Simulation summary

Crystal  Symmetry  Case  Method  Remark  Result
RuCo2Ni3Al6  I4mm  neutral Al vacancy (site 3 of 3), 24-atom cell  r2SCAN meta-GGA  -  average DOS within approximately ±0.4 eV of the Fermi level 0.375 states/eV per atom; spin polarisation in the vicinity of the Fermi level 14.58 %; total spin magnetic moment of the cell 3.557 Bohr magnetons; maximum local spin moment 1.023 Bohr magnetons
La2Ru3Ni  R-3m  neutral Ru-on-La antisite, cell size N_atoms = 24  DFT-LDA  -  average DOS within approximately ±0.4 eV of the Fermi level 1.156 states/eV per atom
Mg3Zn8Ga  Cm  neutral missing Zn atom (site 4 of 6), cell size N_atoms = 36  mTASK  -  average DOS within approximately ±0.4 eV of the Fermi level 0.247 states/eV per atom
CaPd4P2  P42/mnm  La-for-Ca substitution, dopant: La, 12.5%  GGA-PBEsol  -  average DOS within approximately ±0.4 eV of the Fermi level 0.523 states/eV per atom
V2TiMoO8  Cmm2  S-for-O substitution (site 3 of 4), site fraction 1/16  GGA-PBEsol  -  average DOS within approximately ±0.4 eV of the Fermi level 0.483 states/eV per atom; spin polarisation in the vicinity of the Fermi level 40.47 %; total spin magnetic moment of the cell 5.893 Bohr magnetons; maximum local spin moment 1.220 Bohr magnetons
Cu6SnO8  Fm-3m  neutral interstitial Cu, cell size N_atoms = 30  HSE06 hybrid DFT  doubtful: the run may have ended in a false, metastable or unconverged electronic or spin state  average DOS within approximately ±0.4 eV of the Fermi level 0.334 states/eV per atom
Ta2NbWSi8  P2/m  -  DFT-LDA  -  average DOS within approximately ±0.4 eV of the Fermi level 0.248 states/eV per atom
Ba2CaAu  P4mm  La-for-Ba substitution (9-fold site), site fraction 1/16  GGA-PBEsol  -  average DOS within approximately ±0.4 eV of the Fermi level 1.024 states/eV per atom
La3Y3PSb5  P1  -  LAK  -  average DOS within approximately ±0.4 eV of the Fermi level 0.122 states/eV per atom
Ta7Mo  Pmmm  -  HSE12s  -  average DOS within approximately ±0.4 eV of the Fermi level 0.964 states/eV per atom
Y4AsSe3  Pm-3m  -  LDA (VWN)  -  average DOS within approximately ±0.4 eV of the Fermi level 0.457 states/eV per atom
AuAl  P-6m2  In substituting for Al, 8.33% In  r2SCAN meta-GGA  -  average DOS within approximately ±0.4 eV of the Fermi level 0.259 states/eV per atom